DFT results

PBEsol run on perovskite-phase CaTiO3 with Sr occupying 2 of the Ca sites and Hf occupying 2 of the Ti sites in 8 formula units, one SQS, stress-free, space group Cc (remark: not checked against measurements) finished: calculated electronic band gap = 2.70 eV
HSE06 on r2SCAN+rVV10 geometries run on wurtzite Al0.75Sc0.25N:Hf with 6.25% cation-site substitution and 2.08% of cation sites vacant for charge compensation, (0001) film, -2% biaxial strain, one Al32Sc12Hf3N48 SQS, lowest-barrier unconstrained switching path found, 48 f.u. finished: calculated electronic band gap (at the transition state) = 3.47 eV
HSE06 on r2SCAN+rVV10 geometries run on polar orthorhombic (Pca21) ZrO2 with Ti on 12.5% of the cation sites, (001) film at -2% biaxial strain, one quasi-random Zr28Ti4O64 cell, uniform polarization reversal with the polar and spacer layers swapping roles finished: calculated electronic band gap (at the transition state) = 4.72 eV
r2SCAN+rVV10 run on h-BN-like GaN with 8.33% Fe substitution on the cation sublattice, layers constrained to be planar, σ = 0, single SQS configuration, Ga44Fe4N48 (remark: the same calculation in HSE06 missed its lab check) finished: calculated electronic band gap (counting any defect levels) = 1.20 eV
HSE06 on r2SCAN+rVV10 geometries run on perovskite SrZrO3 with 1 Zr for Sr and 1 Sr vacancy in 8 formula units, lowest arrangement found, stress-free, space group Pmm2 (remark: not checked against measurements) finished: calculated electronic band gap = 5.25 eV
r2SCAN+rVV10 run on P42/nmc-phase Hf0.5Zr0.5O2 whose cation sites are 12.5% Tm and whose O sites are 3.12% vacant, the vacancies compensating the dopant, σ = 0, single SQS configuration, Hf14Zr14Tm4O62 (remark: not checked against measurements; 4f levels left out) finished: calculated electronic band gap (counting any defect levels) = 4.45 eV
LDA run on a bilayer of SnSSe (Se-Sn-S from the bottom) on ZrSe2 in AbC BcA stacking, sites lettered from the bottom, anions in capitals, strained to a common lattice (remark: not checked against measurements; rough, as the gap is nearly or fully closed) finished: calculated electronic band gap = 0.11 eV
HSE06 on r2SCAN+rVV10 geometries run on antipolar Pbca phase of ZrO2 with Ba substituted on 6.25% of the cation sites and 3.12% of the O sites vacant for charge compensation, ε_xx = ε_yy = 0% referred to the polar phase's (111) plane, this phase's own lowest-energy orientation, one SQS realization, Zr30Ba2O62 (remark: not checked against measurements) finished: calculated electronic band gap (counting any defect levels) = 5.32 eV